Calculated properties

| compound | space group | functional | remark | result |
|---|---|---|---|---|
| ThIrBeSi2 | I4mm, No. 107 | r²SCAN+rVV10 | - | magnetic moment 0.0 μB per atom |
| KIr2P2 | I4/mmm, No. 139 | r2SCAN meta-GGA | - | calculated band gap 0.0 eV |
| Sm2Ge2O7 | P2_1/c, No. 14 | r2SCAN meta-GGA | - | density 6.56 g/cm³; energy above competing phases 22 meV/atom |
| YAuGe | P6_3mc, No. 186 | r2SCAN meta-GGA | - | magnetic moment 0.0 μB per atom |
| TlC2O2 | C2/m, No. 12 | r²SCAN+rVV10 | - | formation energy -0.7 eV per atom |
| Rb2Cr3Se4 | Cm, No. 8 | r²SCAN+rVV10 | or more | hole mass in the heaviest direction 50 mₑ |
| Ca5Zn4Ga | P4/mmm, No. 123 | r2SCAN meta-GGA | - | width of the hyperbolic range of photon energy 0.00 eV; chroma C* 5; lightness L* 78; redness a* -3; yellowness b* -4; least plasma energy over polarisations 5.35 eV |
| Li2PbSn2 | I4/mmm, No. 139 | r²SCAN+rVV10 | - | magnetic moment 0.0 μB per atom |
| TlLu2GaS4 | R-3m, No. 166 | HSE06 hybrid DFT | - | calculated least direct gap 2.64 eV; density 6.43 g/cm³; energy above competing phases 71 meV/atom |
| TbScW2C3 | Cm, No. 8 | r2SCAN meta-GGA | 4f moments left out | magnetic moment 0.0 μB per atom |
| Sr3PtZn2Ge3 | P-6m2 | r²SCAN+rVV10 | - | formation energy -0.7 eV per atom |
| AlSeCl | P2_1/m, No. 11 | r2SCAN meta-GGA | - | electronic permittivity by r2SCAN 3.63 |
| MnAgSb | P4/nmm, No. 129 | r2SCAN meta-GGA | - | volume 23 Å³ per atom |
| Y5IrTe4 | R-3m, No. 166 | r²SCAN+rVV10 | - | formation energy -1.4 eV per atom |
| CaBiBr2 | P-3m1, No. 164 | HSE06 with spin-orbit coupling | - | band gap by HSE06 with spin-orbit coupling 0.00 eV; topological band gap by HSE06 0.00 eV |
| NaMgF3 | Pnma, No. 62 | HSE06 hybrid DFT | - | calculated band gap 9.5 eV |